Within PW6B95-D3(BJ)//ωB97X-D3(BJ), the gas-phase reaction Al(CH3CH(CH3)O)(CH3)2 + SiH3OH → Al(OSiH3)(CH3)2 + CH3CH(CH3)OH (second reactant: a molecular model of a lone silanol, in its smallest model; surface modeled: silica) (remark: not checked against measurements) is found to have an enthalpy change of the reaction at 298 K of -25.4 kJ mol⁻¹. F at the Σ3(110) twist GB in bcc Mo (interstitial occupancy, solute areal density of 2.37×10¹⁴ cm⁻²) was studied in r2SCAN + Landauer transport (remark: this method missed its lab check on pure metals' clean boundaries; may not be converged), where its excess specific resistance relative to the clean boundary equals 0.302 fΩ m², its RA equals 1.06 fΩ m², its average reflection probability R equals 55.1 % and its area-normalised Landauer conductance, G/A equals 0.5191 ×10¹⁵ S/m².